Q: What does DFT-PBEsol give for sodium carbide (110) (space group I4_1/acd, no. 142) (7.1 Å thick film)?
A: The electron affinity is 1.62 eV.

Task: estimate the DFT-PBE result for rock-salt yttrium nitride (001) (space group Fm-3m, no. 225) (9.8 Å thick film).
Answer: electron affinity 2.90 eV

Task: estimate the HSE06@PBE result for the (100) surface of InAlN2 (space group Pna21) (11.5 Å film).
Answer: electron affinity 4.11 eV

Q: What does DFT-r2SCAN give for the (001) surface of LaYO3 (space group C2/m) (22.9 Å film)?
A: The electron affinity is 1.19 eV.

Q: What does vdW-DF2 give for the (110) surface of chalcopyrite InGaP2 (space group I-42d) (8.0 Å film)?
A: The electron affinity is 4.10 eV.

Q: What does DFT-PBEsol give for the (11-20) surface of MgSiN2 (space group R-3m) (7.1 Å film)?
A: The electron affinity is 2.84 eV.

Task: estimate the r2SCAN+rVV10 result for a sheet of BiSbSeTe2 (space group C2/m) (3 layers).
Answer: electron affinity 4.51 eV

Task: estimate the HSE06@PBE result for a two-dimensional structure of MoSeTe (space group P6_3mc, no. 186) (number of layers: 2) (remark: doubtful).
Answer: electron affinity 4.38 eV

Task: estimate the HSE06@PBE result for ordered Ga0.5Al0.5As (010) (space group Cm, no. 8) (8.0 Å thick film).
Answer: electron affinity 3.86 eV

Q: What does rev-vdW-DF2 give for ordered Sn0.5Ge0.5 (10-10) (space group P6_3mc, no. 186) (H-passivated thin film, t = 7.4 Å)?
A: The electron affinity is 4.14 eV.

Task: estimate the r2SCAN+D4 result for silver diphosphide (001) (space group P2_1/c, no. 14) (14.5 Å thick film).
Answer: electron affinity 4.95 eV

Q: What does DFT-r2SCAN give for rock-salt lead telluride (001) (space group Fm-3m, no. 225) (13.1 Å thick film)?
A: The electron affinity is 3.39 eV.
Experiment gives PbTe (Fm-3m) an electron affinity of 4.7 eV.